Computed values

Formula; Case; Functional; Remark; Result
normal-density amorphous SiO2 generated by bond switching; one NO molecule, at one cell's bottleneck, in a ring of 7 Si and 7 O atoms, centred 2.37 Å from the nearest atom of the undisturbed glass, closest contact N to O 2.50 Å; PBE0-D3(BJ) on r2SCAN+rVV10 geometries; "not checked against measurements; the glass is a bond-switching model; the search can miss sites where the gas takes an electron or reacts; one of the path's saddles is unconfirmed, so the barrier may be too low"; "barrier to permeation (highest point of the easiest path through the glass, relative to the free gas) 0.42 eV; barrier to diffusion (highest point of the easiest path through the glass, relative to the lowest site) 0.69 eV"
TiSi2O6 (amorphous); one HCl molecule, at one cell's bottleneck, in a ring of 2 Ti, 4 Si and 6 O atoms, centred 1.8 Å from the nearest atom of the undisturbed glass, closest contact H to O 2.14 Å; rev-vdW-DF2 on r2SCAN+rVV10 geometries; "not checked against measurements; a learned potential made the glass; for the intact gas, which may also react with the glass"; barrier to permeation (highest point of the easiest path through the glass, relative to the free gas) 1.42 eV
amorphous SnO2; one H2 molecule, at one cell's bottleneck, in a ring of 4 Sn and 4 O atoms, centred 1.82 Å from the nearest atom of the undisturbed glass, closest contact H to O 1.87 Å; r2SCAN+rVV10; "not checked against measurements; a learned potential made the glass; bonds of the glass change; for the intact gas, which may also react with the glass"; "barrier to permeation (highest point of the easiest path through the glass, relative to the free gas) 1.95 eV; barrier to diffusion (highest point of the easiest path through the glass, relative to the lowest site) 1.70 eV; zero-point correction to the barrier to permeation 0.21 eV"
GeSe2 (amorphous); one N2 molecule, in the limiting constriction of one cell, whose centre lies 2.51 Å from the nearest atom of the undistorted network, shortest contact 3.03 Å for N···Se; r2SCAN on r2SCAN+rVV10 geometries; "not checked against measurements; a learned potential made the glass; the top is approximate, as no saddle converged"; "barrier to permeation (highest point of the easiest path through the glass, relative to the free gas) 0.77 eV; barrier to diffusion (highest point of the easiest path through the glass, relative to the lowest site) 0.80 eV"
HfAl2O5 (amorphous); one N2 molecule, at one cell's bottleneck, in a ring of 4 Al, 1 Hf and 5 O atoms, centred 1.92 Å from the nearest atom of the undisturbed glass, closest contact N to Hf 2.29 Å; r2SCAN+rVV10; "not checked against measurements; a learned potential made the glass; for the intact gas, which may also react with the glass"; "barrier to permeation (highest point of the easiest path through the glass, relative to the free gas) 4.20 eV; zero-point correction to the barrier to permeation 0.08 eV"
As2Se3 (amorphous); one NH3 molecule; r2SCAN+rVV10; "not checked against measurements; a learned potential made the glass; in some cells one of the path's saddles is unconfirmed, so the barrier may be too low, or a lower path may be missing"; "barrier to permeation (highest point of the easiest path through the glass, relative to the free gas, median over 5 cells) 0.39 eV; barrier to permeation with zero-point energy (highest point of the easiest path through the glass, relative to the free gas, median over 5 cells) 0.45 eV"
amorphous Na2Si2O5; one Ar atom, at one cell's bottleneck, in a ring of 3 Na, 3 Si and 6 O atoms, centred 1.04 Å from the nearest atom of the undisturbed glass, closest contact Ar to Na 2.58 Å; PBE0-D3(BJ) on r2SCAN+rVV10 geometries; "not checked against measurements; a learned potential made the glass; bonds of the glass change"; "barrier to permeation (highest point of the easiest path through the glass, relative to the free gas) 1.86 eV; barrier to diffusion (highest point of the easiest path through the glass, relative to the lowest site) 1.90 eV"